Computed values

DFT-r2SCAN predicts that Feᵢ migration in Pd₂Si (palladium silicide) in P-62m, no. 189 has a net Bader charge of the Fe atom in the transition state of 0.62 e, a magnetic moment of Fe at the transition state of 3.08 Bohr magnetons, a transition-state relaxation volume of 25.5 Å³, a minimum Fe-Si distance at the transition state of 2.50 Å and a minimum Fe-Pd distance at the transition state of 2.54 Å.
DFT-r2SCAN predicts that vacancy-mediated migration of Fe in TaC (tantalum carbide) in Fm-3m, no. 225 (substitutional on the C site, paired with V_C) has a net Bader charge of the Fe atom in the transition state of -1.05 e, a magnetic moment of Fe at the transition state of 0 Bohr magnetons, a transition-state relaxation volume of 11.2 Å³, a minimum Fe-C distance at the transition state of 1.93 Å and a minimum Fe-Ta distance at the transition state of 2.30 Å.
DFT-r2SCAN gives Feᵢ in TaN (tantalum nitride) in P-6m2, no. 187 a net Bader charge of iron of -0.39 e, a Fe magnetic moment of 0 Bohr magnetons, a defect relaxation volume of 14.0 Å³, a minimum Fe-N distance of 1.86 Å and a minimum Fe-Ta distance of 2.25 Å.
DFT-r2SCAN predicts that Fe on Ag's site in Ag in Fm-3m has a net Bader charge of iron of 0.52 e, a Fe magnetic moment of 3.15 Bohr magnetons and a minimum Fe-Ag distance of 2.85 Å.